Calculations on PbMgSe₂ (space group Pmmn) with r2SCAN+rVV10 yield an E_form of -0.9 eV/atom.
Calculations on CsCrS₂O₈ (space group P3̄) with HSE (remark: doubtful: it includes the strain energy of another functional's geometry) yield an E_form of -1.9 eV/atom.
Calculations on Ni₂GeSi (space group Pmc2₁) with GGA-PBEsol yield an E_form of -0.5 eV/atom.
With rSCAN, we obtain for PbCu₃InS₄ (space group Ama2) (remark: doubtful: it includes the strain energy of another functional's geometry) an E_form of -0.5 eV/atom.
Calculations on La₅TiSe₄ (space group I4/m) with PET-OMat-S (machine-learned potential) yield an E_form of -1.4 eV/atom.
Calculations on VPd7Ge2 (space group I4/mmm) with MS-B86bl (remark: doubtful: it includes the strain energy of another functional's geometry) yield an E_form of -0.5 eV/atom.
With HSE, we obtain for Li₃MgPd₄Zn₄ (space group Cm) (remark: doubtful: it includes the strain energy of another functional's geometry) an E_form of -0.6 eV/atom.
Calculations on P₈Se₁₁O (space group P1) with rev-vdW-DF2 yield an E_form of -0.2 eV/atom.
Calculations on IrGe₂ (space group C2/m) with r²SCAN yield an E_form of -0.2 eV/atom.
With MS0, we obtain for Tc₃Si₂Te₆ (space group P3̄1c) (remark: doubtful: it includes the strain energy of another functional's geometry) an E_form of 0.0 eV/atom.
Calculations on Sr₃Ga₂Se₆ (space group I4/mmm) with MACE-MPA-0 (machine-learned potential) yield an E_form of -1.3 eV/atom.
Calculations on PdPbS₂Te (space group C2/m) with r²SCAN (remark: doubtful: it includes the strain energy of another functional's geometry) yield an E_form of -0.3 eV/atom.
With r²SCAN, we obtain for ReAgF₆ (space group R3̄) an E_form of -2.0 eV/atom.
With BEEF-vdW, we obtain for lithium persulfide (space group P6₃/mmc) an E_form of -1.0 eV/atom.
With BEEF-vdW, we obtain for CrMo2SiN2 (space group P4mm) an E_form of -0.2 eV/atom.
Calculations on Ca4SiGeO8 (space group Cmmm) with vdW-DF2 (remark: doubtful: it includes the strain energy of another functional's geometry) yield an E_form of -2.9 eV/atom.